{"formula": "LuSc3O6", "sg": "R3", "case": "at the lattice parameters of LaSc3O6", "xc": "GGA-PBEsol", "remark": "without LO-TO splitting", "highest zone-center phonon [cm-1]": 592}
{"formula": "Na4SiCN4", "sg": "C2/m", "xc": "r²SCAN", "density [g/cm³]": 2.185, "mean distance to the nearest neighbour [Å]": 1.804, "lattice constant a [Å]": 11.41, "lattice constant b [Å]": 5.027, "lattice constant c [Å]": 5.002, "β of the conventional cell [°]": 95.07}